compound & symmetry & system & theory & result \\
\hline
RbCu$_{4}$Bi$_{3}$ intermetallic & No. 123 & - & r²SCAN & density 8.510 g/cm³; mean nearest-neighbour distance 2.815 Å; lattice parameter a 3.742 Å; lattice parameter c 13.47 Å; mean Cu-site bond distance (CN = 9) 2.811 Å \\
GeAsSe & No. 52 & (001) plane strained biaxially by +1.5% & HSE06+D3(BJ) & calculated band gap E$_{g}$ 2.15 eV \\